compound, case, method, remark, shortest Al-O distance from the antisite atom [Å], Bader charge of the Al antisite atom [e], Voronoi volume of the Al antisite atom [Å³]
Ru-site Al at the coincidence interface of RuAl(110) on O-terminated α-quartz SiO2(0001), "most stable site, one antisite atom per 1.26 nm², matched at 10:6 surface cells, rotated by 0°, SiO2 strained by 1.1% and -1%", r²SCAN, "an idealized interface, with no sites tried inside the SiO2; the partner has distorted; the host has moments that may be an artifact; the interface was relaxed in a higher electronic state", 1.72, 1.97, 14.0